Pt(111) without adsorbates, one impact of a neutral 6.8 eV Xe atom, incident at 45° from the normal, on a line that passes 1.09 Å from Pt at the top and 1.00 Å from Pt at the top, slab at 0 K, at the moment of the greatest force on the projectile by PBEsol on r2SCAN geometries (remark: not checked against measurements; one trajectory, not a mean) → potential energy V (zero for the slab at rest with the projectile far away) 2.56 eV
anion dissociation (SnBrI$_{3}$⁻ → SnI$_{3}$ + Br⁻, gas phase) by ωB97M-V//ωB97X-D3(BJ) (remark: not checked against measurements) → ΔE$_{diss}$(0 K) 2.30 eV